DFT results

Q: What does DFT-r2SCAN give for MnPdNi4 (space group P4mm)?
A: The volume is 11.9 Å³/atom.

Q: What does r2SCAN-L give for CaAuBi2(100) (space group P4/nmm) (11.7 Å film)?
A: The density of states within about 0.2 eV of the Fermi level is 0.468 states/eV per atom.